Within LAK, the (001) face of CdO$_3$Sn (space group C2/m) (14.1 Å film) is found to have an electron affinity of 5.80 eV.
Within r2SCAN meta-GGA, the $\mathrm{Hf_{Zr}}$ defect (site 3 of 3) in C$_5$TiWZr$_3$ (space group R3m) (16.7% Hf) is found to have a lattice constant a of 3.218 Å, a lattice constant c of 39.46 Å, a mean distance from the doped site to its 6 nearest neighbours of 2.296 Å and a change in volume per atom of -0.448 %.